Calculations on Sc substituting for one Ru atom at a depth of 2.2 Å in Ru/Si-terminated RuSi(110) (CsCl structure) with r2SCAN+rVV10 on rescaled rev-vdW-DF2 geometries (remark: the same calculation in rev-vdW-DF2 missed its lab check on pure metals) yield a substitutional energy of Sc at the Ru site (μ_Sc and μ_Ru from the pure solids) of 0.90 eV and an E_seg (vs. equivalent site 4.2 Å deep, negative when this site is preferred) of -0.77 eV.

With rev-vdW-DF2, we obtain for Ge in place of one Si atom 5.1 Å below the Si/Ti-terminated Ti5Si3(0001) surface (remark: this method missed its lab check on pure metals; run without spin, though it may be magnetic) a substitutional energy of Ge at the Si site (μ_Ge and μ_Si from the pure solids) of 0.15 eV.

With RPBE on rescaled rev-vdW-DF2 geometries, we obtain for Mo(110) with one top-layer Mo atom replaced by H (H sitting off-center within the vacancy, E_f of the vacancy included) (remark: the same calculation in rev-vdW-DF2 missed its lab check on pure metals; metastable, as the impurity lies lower away from the site) a H-for-Mo substitution energy vs. ½ H2(g) and bulk Mo of 0.91 eV and an E_seg (vs. equivalent site 4.4 Å deep, negative when this site is preferred) of -1.62 eV.

Calculations on an B atom occupying an Ni site in amorphous Ni50Zr50 (averaged over the different sites) with PBEsol on r2SCAN geometries (remark: not checked against measurements; a learned potential made the glass; only 2 sites gave a value) yield an E_f of the substitutional defect relative to bulk B and bulk Ni of 0.12 eV.

With BEEF-vdW on rescaled rev-vdW-DF2 geometries, we obtain for Rh_Ir in IrAl(110) (Al/Ir-terminated, site depth 2.3 Å) (remark: the same calculation in rev-vdW-DF2 missed its lab check on pure metals) a substitutional energy of Rh at the Ir site (μ_Rh and μ_Ir from the pure solids) of -0.30 eV and an E_seg (vs. equivalent site 4.4 Å deep, negative when this site is preferred) of -0.06 eV.

With r2SCAN+rVV10 on rescaled rev-vdW-DF2 geometries, we obtain for one iodine atom incorporated on the titanium sublattice of TiSi at 5.1 Å below the Si/Ti-terminated (210) face (setting with a > c > b) (remark: the same calculation in rev-vdW-DF2 missed its lab check on pure metals) an E_f(I_Ti) vs. HI(g) − 0.5 H2(g) and solid Ti of 6.90 eV.

Calculations on Ir_Ru in RuAl(110) (Al/Ru-terminated, site depth 4.2 Å) with RPBE on rescaled rev-vdW-DF2 geometries (remark: the same calculation in rev-vdW-DF2 missed its lab check on pure metals) yield a substitutional energy of Ir at the Ru site (μ_Ir and μ_Ru from the pure solids) of -0.83 eV.

Calculations on magnesium replacing one silicon atom 4.6 Å beneath the C54-phase TiSi2(131) surface terminated by silicon and titanium (indexed with a < b < c) with rev-vdW-DF2 (remark: this method missed its lab check on pure metals) yield a substitutional energy of Mg at the Si site (μ_Mg and μ_Si from the pure solids) of 1.52 eV.